DFT results

N12 run on Pt5Ge (space group P-1) finished: calculated bandgap energy = 0.00 eV
HSE06 run on Pt3Zn (space group P4/mmm) finished: calculated bandgap energy = 0.00 eV